DFT results

MACE-MPA-0 (machine-learned potential) predicts that Zr3NiSi4 (Pm) has a formation enthalpy of -0.66 eV/atom.